DFT results

NpEu3O7 [P-1]
functional: DFT (r2SCAN)
distance between the nearest neptunium and oxygen atoms: 1.96 Å
distance between the nearest europium and oxygen atoms: 2.24 Å

Zn2SbBr [I-42d]
functional: r²SCAN+rVV10
distance between the nearest zinc and antimony atoms: 2.54 Å
distance between the nearest zinc and bromine atoms: 2.71 Å

GaMgAg2S4 [I-4]
functional: DFT (r2SCAN)
distance between the nearest gallium and sulfur atoms: 2.28 Å
distance between the nearest magnesium and sulfur atoms: 2.45 Å
distance between the nearest silver and sulfur atoms: 2.51 Å

Sn2Al2Ba [P4/nmm]
functional: DFT (r2SCAN)
distance between the nearest aluminum and tin atoms: 2.76 Å
distance between the nearest barium and tin atoms: 3.68 Å

C6H12O14P2Zn [P-1]
functional: r²SCAN+rVV10
distance between the nearest hydrogen and oxygen atoms: 0.97 Å
distance between the nearest hydrogen and carbon atoms: 1.08 Å
distance between the nearest carbon and oxygen atoms: 1.23 Å
C–C nearest-neighbor distance: 1.33 Å
distance between the nearest phosphorus and oxygen atoms: 1.48 Å
distance between the nearest zinc and oxygen atoms: 2.02 Å

RhNi2Si4 [R-3m]
functional: DFT (r2SCAN)
distance between the nearest nickel and silicon atoms: 2.27 Å
distance between the nearest rhodium and silicon atoms: 2.49 Å

Bi2ZnSrNa2 [Pmc2_1]
functional: r²SCAN+rVV10
distance between the nearest zinc and bismuth atoms: 2.84 Å
distance between the nearest sodium and bismuth atoms: 3.11 Å
distance between the nearest strontium and bismuth atoms: 3.35 Å

PuCs2I6 [Fm-3m]
functional: r²SCAN+rVV10
distance between the nearest plutonium and iodine atoms: 2.98 Å
distance between the nearest cesium and iodine atoms: 4.16 Å

Al8Zn3Ir2 [Cmmm]
functional: DFT (r2SCAN)
distance between the nearest iridium and aluminum atoms: 2.48 Å
distance between the nearest zinc and aluminum atoms: 2.58 Å

Ag2SrAs2 [P4/nmm]
functional: DFT (r2SCAN)
distance between the nearest silver and arsenic atoms: 2.55 Å
distance between the nearest strontium and arsenic atoms: 3.36 Å

Zn5RuHf6 [Cmmm]
functional: DFT (r2SCAN)
distance between the nearest hafnium and ruthenium atoms: 2.80 Å
distance between the nearest hafnium and zinc atoms: 2.82 Å

TlBCl4 [P-42_1c]
functional: r²SCAN+rVV10
distance between the nearest boron and chlorine atoms: 1.86 Å
distance between the nearest thallium and chlorine atoms: 3.30 Å

Ti3RhS6 [R-3]
functional: DFT (r2SCAN)
distance between the nearest titanium and sulfur atoms: 2.41 Å
distance between the nearest rhodium and sulfur atoms: 2.42 Å

Zn2PtMg [Pmmn]
functional: DFT (r2SCAN)
distance between the nearest platinum and zinc atoms: 2.67 Å
distance between the nearest magnesium and zinc atoms: 2.69 Å

Pt6CrV [P-6m2]
functional: DFT (r2SCAN)
Pt–Pt nearest-neighbor distance: 2.72 Å
distance between the nearest chromium and platinum atoms: 2.75 Å
distance between the nearest vanadium and platinum atoms: 2.75 Å

CrPd4Cu [P4/mmm]
functional: DFT (r2SCAN)
distance between the nearest palladium and copper atoms: 2.61 Å
distance between the nearest chromium and palladium atoms: 2.68 Å

Co2ZrSc [P4/mmm]
functional: DFT (r2SCAN)
distance between the nearest zirconium and cobalt atoms: 2.73 Å
distance between the nearest scandium and cobalt atoms: 2.78 Å

C5H4INO [Pna21]
functional: r²SCAN+rVV10
distance between the nearest hydrogen and oxygen atoms: 1.02 Å
distance between the nearest carbon and hydrogen atoms: 1.08 Å
distance between the nearest carbon and nitrogen atoms: 1.32 Å
distance between the nearest carbon and oxygen atoms: 1.33 Å
distance between the nearest carbon and iodine atoms: 2.11 Å

Ti3CuLa2Sr2O12 [P4/mmm]
functional: DFT (r2SCAN)
distance between the nearest titanium and oxygen atoms: 1.75 Å
distance between the nearest copper and oxygen atoms: 1.93 Å
distance between the nearest lanthanum and oxygen atoms: 2.54 Å
distance between the nearest strontium and oxygen atoms: 2.56 Å

RuCa6Sb2 [P-62m]
functional: r²SCAN+rVV10
distance between the nearest calcium and ruthenium atoms: 2.96 Å
distance between the nearest calcium and antimony atoms: 3.19 Å

AsF5 [I4/m]
functional: r²SCAN+rVV10
distance between the nearest arsenic and fluorine atoms: 1.69 Å

VRaTlS4 [P2_1/m]
functional: r²SCAN+rVV10
distance between the nearest vanadium and sulfur atoms: 2.13 Å
distance between the nearest thallium and sulfur atoms: 3.18 Å
distance between the nearest radium and sulfur atoms: 3.21 Å

Pt3La4Te [P6_3/mmc]
functional: DFT (r2SCAN)
distance between the nearest lanthanum and platinum atoms: 2.96 Å
distance between the nearest lanthanum and tellurium atoms: 3.35 Å

Zn8Co3Sc3 [Immm]
functional: DFT (r2SCAN)
distance between the nearest cobalt and zinc atoms: 2.42 Å
Zn–Zn nearest-neighbor distance: 2.45 Å
Co–Co nearest-neighbor distance: 2.49 Å
distance between the nearest scandium and cobalt atoms: 2.69 Å
distance between the nearest scandium and zinc atoms: 2.90 Å